formula, case, method, remark, molecular adsorption energy (negative if bound) [eV]
non-crystalline SiO2 with 4.1 surface OH groups per square nanometer, "aniline adsorbed, 1.45 nm² cell", HSE06-D3(BJ)//r²SCAN+rVV10, not checked against measurements; one patch of a glass that a learned potential made; the slab has a lower form, -1.16